DFT results

We ran r2SCAN0 on lead tin oxide (PbSnO4) (Cmmm) and found that its calculated band gap is 2.58 eV.